At the r²SCAN molecular dynamics level, the recoil ejection of AlF from the surface of reconstructed OH-terminated amorphous Al2O3 after substitution of OH by F at an areal density of 3.6 nm⁻² (collective kick of the AlF unit (shared ligands in) along the surface normal, outward, 4 Al–O and 1 F–Al bonds to the surface, Al at −2.39 Å relative to the highest atom, 1.11 nm² cell, 0 K) (remark: not checked against measurements; a learned potential made the glass) shows an outward kinetic energy left to the AlF once it has escaped (estimated after a recoil of 28.56 eV) of 3.48 eV and an outward kinetic energy left to the AlF once it has escaped (estimated after a recoil of 30.56 eV) of 7.18 eV.